crystal, symmetry, system, functional, result
monoclinic AgBi2S3Cl, "P2_1/m, monoclinic", ε_biax = -2% in the (001) plane, rSCAN, direction-averaged hole mass mh (harmonic mean) 0.501 m₀
rhombohedral Pd2NiIn4, "R-3m, rhombohedral", -, SevenNet-l3i5 (machine-learned potential), Hill-averaged shear modulus GH 12.87 GPa; isotropic Young's modulus in the Voigt–Reuss–Hill (VRH) scheme 36.70 GPa; elastic stiffness c11 89.50 GPa; elastic stiffness c12 79.40 GPa; elastic stiffness c13 74.33 GPa; elastic stiffness c33 111.9 GPa
tetragonal CaCdO2, "P4/mmm, tetragonal", -, vdW-DF2, Hill-averaged shear modulus GH 58.51 GPa; isotropic Young's modulus in the Voigt–Reuss–Hill (VRH) scheme 148.3 GPa; elastic stiffness c11 185.9 GPa; elastic stiffness c12 63.38 GPa; elastic stiffness c13 68.23 GPa
tetragonal HfZr2Mg3, "I4/mmm, tetragonal", "-3% (110) biaxial strain, out-of-plane dimension fixed", DFT (r2SCAN), "N(E) within ~0.4 eV of EF 0.609 states/eV per atom; total energy per atom referenced to zero strain 20.81 meV/atom; average in-plane normal stress (+ tensile, − compressive) -5.489 GPa"